First-principles data

Task: estimate the PBEsol result for the band of the Si-O stretch of OH bonded to Si (mixed with the bend of OH bonded to Si; motion of the slab's own bonds; the higher in wavenumber of 2 such; one mode per cell) at the reacting site before the step O-SiHCl2* + H2O → O-SiHCl(OH)* + HCl (earlier: SiHCl3 binds at O-H and loses Cl as HCl) on amorphous SiO2 with 4.1 OH per nm² (1.5 nm² cell) (remark: one small patch, and a learned potential made the glass).
Answer: average bond length for the stretching mode 1.601 Å